Within DFT-r2SCAN, ScBrI2 (P21/m) is found to have a mean distance from the Sc site to its 9 nearest neighbours of 3.196 Å.